First-principles data

Q: What does r2SCAN-D4//ωB97X-D3(BJ) give for the gas-phase dissociative electron attachment e⁻ + SiI(OMe)2 → SiI(OMe)⁻ + OCH3 (remark: not checked against measurements)?
A: The thermochemical threshold at 0 K is 2.02 eV.

Task: estimate the r2SCAN-D4//ωB97X-D3(BJ) result for the gas-phase dissociative electron attachment e⁻ + Ge(allyl)Cl3 → Ge(allyl)Cl2⁻ + Cl (remark: not checked against measurements).
Answer: thermochemical threshold at 0 K 0.93 eV

Q: What does ωB97M-V//ωB97X-D3(BJ) give for the gas-phase dissociative ionization e⁻ + AlH2(SMe) → AlH2 + SMe⁺ + 2 e⁻ (remark: not checked against measurements)?
A: The thermochemical threshold at 0 K is 13.14 eV.

Task: estimate the CCSD(T)//ωB97X-D3(BJ) result for the gas-phase dissociative ionization e⁻ + SnH(NMe2) → Sn(NMe2)⁺ + H + 2 e⁻ (remark: not checked against measurements).
Answer: thermochemical threshold at 0 K 9.03 eV

Task: estimate the B2GP-PLYP-D3(BJ)//ωB97X-D3(BJ) result for the gas-phase dissociative electron attachment e⁻ + Ru(EtCp)2 → Ru(EtCp) + EtCp⁻ (remark: not checked against measurements).
Answer: thermochemical threshold at 0 K 4.59 eV

Task: estimate the B2GP-PLYP-D3(BJ)//ωB97X-D3(BJ) result for the gas-phase dissociative electron attachment e⁻ + GeMe3(NCO) → GeMe2(NCO) + CH3⁻ (remark: not checked against measurements).
Answer: thermochemical threshold at 0 K 3.43 eV

Task: estimate the r2SCAN-D4//ωB97X-D3(BJ) result for the EI fragmentation La(OH)2 + e⁻ → [OH]⁺ + La(OH) + 2e⁻ (gas phase) (remark: not checked against measurements).
Answer: thermochemical threshold at 0 K 18.11 eV

Q: What does B2GP-PLYP-D3(BJ)//ωB97X-D3(BJ) give for the electron-induced dipolar dissociation of gaseous GeF(NH2) into F⁻ and Ge(NH2)⁺ (remark: not checked against measurements)?
A: The thermochemical threshold at 0 K is 8.94 eV.

Q: What does PBE0-D3(BJ)//ωB97X-D3(BJ) give for the gas-phase dissociative ionization e⁻ + Ir(EtCp)(C2H4) → Ir(EtCp)⁺ + C2H4 + 2 e⁻ (remark: not checked against measurements)?
A: The thermochemical threshold at 0 K is 9.32 eV.

Task: estimate the B2GP-PLYP-D3(BJ)//ωB97X-D3(BJ) result for the gas-phase dissociative ionization e⁻ + SnMeI2 → SnMeI + I⁺ + 2 e⁻ (remark: not checked against measurements).
Answer: thermochemical threshold at 0 K 11.71 eV

Q: What does CCSD(T)//ωB97X-D3(BJ) give for the gas-phase dissociative ionization e⁻ + SnH(OMe) → Sn(OMe) + H⁺ + 2 e⁻ (remark: not checked against measurements)?
A: The thermochemical threshold at 0 K is 16.28 eV.

Q: What does ωB97M-V//ωB97X-D3(BJ) give for the gas-phase dissociative ionization e⁻ + ScOBr → ScBr⁺ + O + 2 e⁻ (remark: not checked against measurements; unsure, as CCSD(T) disagrees)?
A: The thermochemical threshold at 0 K is 13.42 eV.

Q: What does CCSD(T)//ωB97X-D3(BJ) give for the gas-phase dissociative ionization e⁻ + VMe4 → VMe3⁺ (rearranged) + CH3 + 2 e⁻ (remark: not checked against measurements; a large triples correction)?
A: The thermochemical threshold at 0 K is 9.05 eV.

Task: estimate the B2GP-PLYP-D3(BJ)//ωB97X-D3(BJ) result for the gas-phase dissociative electron attachment e⁻ + Te(NMe2)(OH) → Te(OH) + NMe2⁻ (remark: not checked against measurements).
Answer: thermochemical threshold at 0 K 1.54 eV

Q: What does PBE0-D3(BJ)//ωB97X-D3(BJ) give for the gas-phase ion-pair formation e⁻ + In(MeCp)Me2 → InMe2⁺ + MeCp⁻ + e⁻ (remark: not checked against measurements)?
A: The thermochemical threshold at 0 K is 6.69 eV.

Task: estimate the r2SCAN-D4//ωB97X-D3(BJ) result for the gas-phase dissociative ionization e⁻ + MoO2H → MoO2⁺ + H + 2 e⁻ (remark: not checked against measurements).
Answer: thermochemical threshold at 0 K 11.66 eV

Task: estimate the B2GP-PLYP-D3(BJ)//ωB97X-D3(BJ) result for the ionizing collision of an electron with a free InOCl molecule producing InCl + O⁺ + 2e (remark: not checked against measurements).
Answer: thermochemical threshold at 0 K 15.83 eV

Task: estimate the ωB97M-V//ωB97X-D3(BJ) result for the gas-phase electron-impact dissociative ionization (GaF3)2 + e⁻ → GaF3⁺ + GaF3 + 2e⁻ (remark: not checked against measurements).
Answer: thermochemical threshold at 0 K 15.58 eV

Task: estimate the B2GP-PLYP-D3(BJ)//ωB97X-D3(BJ) result for the gas-phase dissociative ionization e⁻ + NbO(OMe)2 → Nb(OMe)2 + O⁺ + 2 e⁻ (remark: not checked against measurements).
Answer: thermochemical threshold at 0 K 21.00 eV

Q: What does r2SCAN-D4//ωB97X-D3(BJ) give for the gas-phase dissociative ionization e⁻ + AlMe2(SH) → AlMe2 + SH⁺ + 2 e⁻ (remark: not checked against measurements)?
A: The thermochemical threshold at 0 K is 14.45 eV.

Q: What does PBE0-D3(BJ)//ωB97X-D3(BJ) give for the gas-phase ion-pair formation e⁻ + BCl2(StBu) → BCl2⁻ + StBu⁺ (rearranged) + e⁻ (remark: not checked against measurements)?
A: The thermochemical threshold at 0 K is 9.46 eV.

Q: What does ωB97M-V//ωB97X-D3(BJ) give for the gas-phase dissociative ionization e⁻ + ZnMe(NiPr2) → ZnMe⁺ + NiPr2 + 2 e⁻ (remark: not checked against measurements)?
A: The thermochemical threshold at 0 K is 10.36 eV.

Q: What does ωB97M-V//ωB97X-D3(BJ) give for the gas-phase dissociative ionization e⁻ + Nb(NEt2)3 → Nb(NEt2)2 + NEt2⁺ (rearranged) + 2 e⁻ (remark: not checked against measurements)?
A: The thermochemical threshold at 0 K is 8.40 eV.

Task: estimate the B2GP-PLYP-D3(BJ)//ωB97X-D3(BJ) result for dissociative electron attachment to gas-phase CO producing C⁻ and O (remark: not checked against measurements).
Answer: thermochemical threshold at 0 K 9.76 eV

Q: What does r2SCAN-D4//ωB97X-D3(BJ) give for the EI fragmentation Ge(NH2)2 + e⁻ → [NH2]⁺ + Ge(NH2) + 2e⁻ (gas phase) (remark: not checked against measurements)?
A: The thermochemical threshold at 0 K is 14.53 eV.

Task: estimate the ωB97M-V//ωB97X-D3(BJ) result for the gas-phase ion-pair formation e⁻ + SnH3(OMe) → SnH2(OMe)⁺ + H⁻ + e⁻ (remark: not checked against measurements).
Answer: thermochemical threshold at 0 K 9.67 eV

Q: What does CCSD(T)//ωB97X-D3(BJ) give for the gas-phase dissociative ionization e⁻ + AlH(SiMe3) → AlH⁺ + SiMe3 + 2 e⁻ (remark: not checked against measurements)?
A: The thermochemical threshold at 0 K is 9.78 eV.

Q: What does PBE0-D3(BJ)//ωB97X-D3(BJ) give for the gas-phase EI fragmentation SnBrI + e⁻ → [SnBr]⁺ + I + 2e⁻ (remark: not checked against measurements)?
A: The thermochemical threshold at 0 K is 9.85 eV.

Task: estimate the PBE0-D3(BJ)//ωB97X-D3(BJ) result for the gas-phase dissociative ionization e⁻ + Te(OMe) → Te⁺ + OCH3 + 2 e⁻ (remark: not checked against measurements).
Answer: thermochemical threshold at 0 K 11.02 eV

Q: What does B2GP-PLYP-D3(BJ)//ωB97X-D3(BJ) give for the gas-phase dissociative ionization e⁻ + ScI2(OH) → ScI(OH) + I⁺ + 2 e⁻ (remark: not checked against measurements; includes a large, rough spin-orbit shift)?
A: The thermochemical threshold at 0 K is 14.13 eV.

Task: estimate the B2GP-PLYP-D3(BJ)//ωB97X-D3(BJ) result for the gas-phase ion-pair formation e⁻ + BH2(NEt2) → BH(NEt2)⁺ + H⁻ + e⁻ (remark: not checked against measurements).
Answer: thermochemical threshold at 0 K 9.94 eV

Q: What does PBE0-D3(BJ)//ωB97X-D3(BJ) give for the gas-phase dissociative electron attachment e⁻ + ZnMePh → ZnPh + CH3⁻ (remark: not checked against measurements)?
A: The thermochemical threshold at 0 K is 3.12 eV.